Calculated properties

Compound, Space group, Theory, Ti–neighbour distance averaged over the 7 closest atoms [Å]
ZrTi2PdSi4, "Pm, #6", PBEsol, 2.645